Simulation summary

## ordered W0.75Mo0.25S1.25Se0.75 (space group Cm), P_{S} (site 5 of 5), 10% P doping
optB88-vdW results
calculated widest band gap in the vicinity of the Fermi level: 0.468 eV
calculated energy of the lowest unoccupied state relative to the highest occupied state: 0.000 eV

## CuPt-ordered GaP0.5As0.5(11-20), 5.9 Å thick
PBE+D3(BJ) results
valence band maximum below the vacuum level: 5.15 eV

## CaMn2Te3 (space group P-3m1), neutral V_{Te} (next to 3 Ca and 3 Mn), 24-atom simulation cell
PBEsol results
remark: not the ground state
N(E) within ~0.4 eV of E_F: 0.417 states/eV per atom
electron spin polarization in an energy window around E_F: -34.64 %
net magnetic moment of the simulation cell (spin only): 37.34 Bohr magnetons
largest local magnetic moment (spin contribution): 4.256 Bohr magnetons

## Sn3S2Se4 (space group C2/m), nanosheet, 1-layer slab
SevenNet-0+D3(BJ) (machine-learned potential) results
cleaving energy: 0.30 J/m^2

## Zr3Mo3Si2 (space group R32), Zn substituting for Si, under -2% of biaxial strain in the (0001) plane ({111} on the underlying cubic axes), 12.5% Zn
PBE results
N(E) within ~0.4 eV of E_F: 0.970 states/eV per atom

## Rh2As (space group Fm-3m), Sb_{As}, 12.5% Sb doping
PBEsol results
N(E) within ~0.4 eV of E_F: 0.401 states/eV per atom

## CuPt-ordered InGaAs2 (space group R3m), P substituting for As (next to 1 Ga and 3 In), 1 in 14
PBEsol results
a-axis lattice constant: 4.145 angstrom
cell length c: 20.40 angstrom
average nearest-neighbor distance at the 4-coordinate dopant site: 2.485 angstrom
change in cell volume per atom: -0.808 %

## HfAl, slab model of the (11-20) surface, ca. 8 Å thick, outermost aluminum exchanged for manganese
r2SCAN results
net spin moment: 0.56 Bohr magnetons per atom

## TaSbO5 (space group Pm), Zr_{Sb}, on 1 of 4 sublattice sites
PBE results
remark: doubtful
net magnetic moment of the simulation cell (spin only): 0.305 Bohr magnetons
largest local magnetic moment (spin contribution): 0.029 Bohr magnetons

## Y2Re2AlSb(0 1 0) (space group Amm2), 8.4 Å thick
r2SCAN results
vacuum work function: 4.06 eV

## ordered W0.75Mo0.25S0.5Se1.5 (space group P3m1)
vdW-DF-cx results
calculated widest band gap in the vicinity of the Fermi level: 0.578 eV
calculated energy of the lowest unoccupied state relative to the highest occupied state: 0.578 eV

## Mg2TiGeO6 (space group R3), neutral Ge-on-Mg antisite (site 2 of 2), 40-atom cell, from the pure elements
PBEsol results
E_f: 4.63 eV

## InAlPSb (space group R3m), neutral In vacancy, 28-atom cell
PBE results
remark: doubtful: the moment doesn't fit the electron count, so bands are partly filled on this k-mesh
net magnetic moment of the simulation cell (spin only): 1.869 Bohr magnetons
largest local magnetic moment (spin contribution): 0.221 Bohr magnetons

## Nb2CAs MAX phase, O_{C}, on 1 of 8 sublattice sites
PBEsol results
a-axis lattice constant: 3.301 angstrom
cell length c: 11.90 angstrom
average nearest-neighbor distance at the 6-coordinate dopant site: 2.250 angstrom
change in cell volume per atom: 0.071 %

## ordered Cd0.5Zn0.5O (space group P-4m2), neutral Cu_{i}, 32-atom supercell, referenced to the pure elements
PBE results
E_f: 1.56 eV

## PtAu4 (space group R-3m), Pb_{Pt}, on 1 of 7 sublattice sites
PBEsol results
N(E) within ~0.4 eV of E_F: 0.360 states/eV per atom

## WZ aluminium arsenide(11-20), 12.0 Å thick
WC results
calculated electronic band gap: 1.58 eV
measured: bulk AlAs (zinc blende, F-43m): band gap = 2.2 eV (300 K)

## Cr2PAs (space group Pmn21), (100) surface, 9.3 Å film
PBE results
remark: doubtful
N(E) within ~0.2 eV of E_F: 0.991 states/eV per atom

## Si2CGe(11-20) (space group P3m1), 10.3 Å thick
LDA results
vacuum work function: 4.59 eV

## LuAuSn (space group F-43m), (110) surface, 7.1 Å film
PBE results
N(E) within ~0.2 eV of E_F: 0.954 states/eV per atom

## TiGeSi(0 0 1) (space group C2/c), 4.4 Å thick
PBEsol results
vacuum work function: 3.97 eV

## shandite Ni3Pb2S2
AM05 results
calculated electronic band gap: 0.00 eV

## Ta2NbN3 (space group P-6m2)
PBE results
a-axis lattice constant: 2.955 angstrom
cell length c: 8.684 angstrom

## AuCrS2 (space group R-3m), neutral V_{Cr}, 32-atom simulation cell
WC results
remark: doubtful: the moment doesn't fit the electron count, so bands are partly filled on this k-mesh
net magnetic moment of the simulation cell (spin only): 5.263 Bohr magnetons
largest local magnetic moment (spin contribution): 2.758 Bohr magnetons

## Na4IrO4 (space group I4/m), (001) surface, 9.4 Å film
PBEsol results
vacuum work function: 3.26 eV

## Zn2AsBr(11-20) (space group R3m), 6.1 Å thick
HSE06 results
EA: 3.46 eV

## Ca2Pt3O8 (space group R-3m)
SevenNet-0 (machine-learned potential) results
elastic constant C44: 29.58 GPa
isotropic Poisson ratio (VRH): 0.361
aggregate compressional wave velocity V_P: 4.826 km s⁻¹
transverse acoustic velocity v_T in polycrystalline form: 2.249 km s⁻¹
Debye temperature from elastic wave velocities: 315.2 K

## HfPtSi (space group F-43m), neutral V_{Si}, 24-atom supercell, referenced to the pure elements
LDA results
E_f: 4.18 eV

## Na2Ta2S5O (space group I4/mmm)
PBE results
remark: doubtful: it includes the strain energy of another functional's geometry
ΔE_mix vs. Pm-3m NaTaO3 and Pm-3m NaTaS3: 26.80 meV per atom

## FeNiB2 (space group Pmn21)
r2SCAN results
N(E) within ~0.4 eV of E_F: 0.375 states/eV per atom

## ordered Si0.5Sn0.5(1 0 0) (space group Ama2), H-terminated 4.2 Å slab
WC results
valence band maximum below the vacuum level: 4.93 eV

## CdSbS2Cl(0 0 1) (space group Pnma), 19.2 Å thick
PBE+D3 results
remark: doubtful: it includes the strain energy of another functional's geometry
γ_surf: 0.41 J/m^2